{"compound": "the reaction CCHCHCCHC* → CCHCHC* + CHC* on Rh(111)", "method": "rev-vdW-DF2", "remark": "not checked against measurements", "reaction energy (each species adsorbed separately) [eV]": 0.28}
{"compound": "the reaction AlH2(Cp)* → AlH(Cp)* + H* on Al/Ni-terminated NiAl(110)", "method": "RPBE//rev-vdW-DF2", "remark": "this method puts whole depositions too far uphill", "reaction energy (each species adsorbed separately) [eV]": -0.04}
{"compound": "reaction SiClOC(CH3)(CHC(CH3)(O))* → acac* + SiCl* on Sc/Si-terminated ScSi(010) (axes c < a < b)", "system": "acac: acetylacetonate", "method": "RPBE//rev-vdW-DF2", "remark": "not checked against measurements; the program warned about an electronic state; a bond is so stretched that an adsorbate may be little more than its pieces", "reaction energy (each species adsorbed separately) [eV]": -0.79}
{"compound": "the reaction TaI* + H* → Ta* + HI* on Al-terminated Al3Ta(110)", "method": "optB88-vdW//rev-vdW-DF2", "remark": "this method puts whole depositions too far uphill", "reaction energy (each species adsorbed separately) [eV]": 2.08}
{"compound": "elementary step MoO(NH2)* → MoO(NH)* + H* on β-Mo2N(001) (Mo/N termination)", "method": "RPBE//rev-vdW-DF2", "remark": "this method puts whole depositions too far uphill", "reaction energy (each species adsorbed separately) [eV]": 0.03}
{"compound": "cyclo[CH2CH2CH2CHCH]_ads → cyclo[CH2CH2CHCHCH]_ads + H_ads at the molybdenum (110) surface", "method": "optB88-vdW//rev-vdW-DF2", "remark": "not checked against measurements", "reaction energy (each species adsorbed separately) [eV]": -0.24}
{"compound": "the reaction CCCHCCHCC* → CCHCCHCC* + C* on Ru(10-15)", "method": "RPBE//rev-vdW-DF2", "remark": "not checked against measurements", "reaction energy (each species adsorbed separately) [eV]": 0.01}
{"compound": "splitting of chemisorbed or physisorbed Al(C2H5)I into AlI* + C2H5* on aluminum-terminated θ-CuAl2(001)", "method": "optB88-vdW//rev-vdW-DF2", "remark": "this method puts whole depositions too far uphill", "reaction energy (each species adsorbed separately) [eV]": 0.24}
{"compound": "the reaction Zn(C2H5)(hfac)* → Zn(hfac)* + C2H5* on Cu(111)", "system": "hfac: hexafluoroacetylacetonate", "method": "rev-vdW-DF2", "remark": "this method puts whole depositions too far uphill", "reaction energy (each species adsorbed separately) [eV]": 0.05}
{"compound": "hydroxylated rutile SnO2(110), with 4.7 terminal OH and 4.7 bridging OH per nm²", "system": "reaction OH* + BuSH → SBu* + H2O (BuSH = butanethiol), 1.29 nm² cell", "method": "HSE06-D3(BJ)//r2SCAN+rVV10", "remark": "not checked against measurements; sensitive to the slab's thickness", "reaction energy (from the separated reactants to the adsorbed products) [eV]": -0.92, "reaction energy (from the separated reactants to the separated products) [eV]": -0.37, "desorption energy of the gaseous product [eV]": 0.55}
{"compound": "formation of CCC* and adsorbed atomic carbon from CCCC* on silicon-terminated IrSi(011) in the b < a < c cell setting", "method": "r2SCAN+rVV10//rev-vdW-DF2", "remark": "not checked against measurements", "reaction energy (each species adsorbed separately) [eV]": 0.91}
{"compound": "amorphous phase of Si3N4", "system": "reaction Si-N + HF → Si-F + H-N of one molecule with one Si-N bond, at one 1.78 Å bond picked for a low transition state, with the attacked Si bonded to 4 N, and the leaving N to 3 Si at angles of 116° and 125° to the bond", "method": "PBE0-D3(BJ) on r2SCAN+rVV10 geometries", "remark": "the same calculation in r2SCAN+rVV10 missed its lab check on reaction energies; a learned potential made the glass; the attacked bond doesn't fully break", "reaction energy (from the free gas and the empty glass, negative if favourable) [eV]": -0.34}